Calculated properties

Task: estimate the r²SCAN result for Hf5Zr3Ti in P63/mcm.
Answer: V/N 22 Å³ per atom

Q: What does r²SCAN give for YCuIn in P-62m?
A: The V/N is 21 Å³ per atom.

Q: What does r2SCAN+rVV10 give for MgInF3 in Pm-3m?
A: The V/N is 13 Å³ per atom.

Task: estimate the r2SCAN+rVV10 result for Ba3Cd2As2F4 in I4/mmm.
Answer: V/N 22 Å³ per atom

Task: estimate the r²SCAN result for ScTi14Re5OsB18 in Pm.
Answer: V/N 11 Å³ per atom

Task: estimate the r²SCAN result for Li2ZnBe3B2O8 in P-4.
Answer: V/N 8 Å³ per atom

Q: What does r²SCAN give for Ti6SnN3 in Cmcm?
A: The V/N is 13 Å³ per atom.

Task: estimate the r²SCAN result for Y2O2(O2) in P21/c.
Answer: V/N 14 Å³ per atom

Task: estimate the r²SCAN result for Sr2La10Ga10HfSiO36 in P3.
Answer: V/N 12 Å³ per atom

Task: estimate the PBEsol result for TiTa2C in P4/nmm.
Answer: V/N 14 Å³ per atom

Q: What does r2SCAN+rVV10 give for BeGa2GeN4 in Pmn21?
A: The V/N is 10 Å³ per atom.

Task: estimate the r²SCAN result for HfRu2RhIn2 in P4/mmm.
Answer: V/N 17 Å³ per atom

Q: What does r²SCAN give for HfNF in P21/m?
A: The V/N is 12 Å³ per atom.

Task: estimate the r²SCAN result for olivine-type Mg2GeS4.
Answer: V/N 21 Å³ per atom

Task: estimate the PBEsol result for CoNi in Pmma.
Answer: V/N 10 Å³ per atom

Q: What does r²SCAN give for Ta4NiP in I422?
A: The V/N is 15 Å³ per atom.

Task: estimate the r²SCAN result for CoNi3 in Pmma.
Answer: V/N 11 Å³ per atom

Q: What does r²SCAN give for Ti2ReCo2Be in P4/mmm?
A: The V/N is 13 Å³ per atom.

Task: estimate the r²SCAN result for YPa2C3 in I4/mmm.
Answer: V/N 17 Å³ per atom

Q: What does r²SCAN give for Nb2CuSi2 in Immm?
A: The V/N is 14 Å³ per atom.

Task: estimate the r²SCAN result for ZrSi3 in Cmcm.
Answer: V/N 17 Å³ per atom

Q: What does r²SCAN give for MnHf3N4 in Pm-3m?
A: The V/N is 11 Å³ per atom.

Task: estimate the r²SCAN result for Ti4Al2O in P-3m1.
Answer: V/N 15 Å³ per atom

Task: estimate the r²SCAN result for TiTa3V3Cr5 in Pm.
Answer: V/N 14 Å³ per atom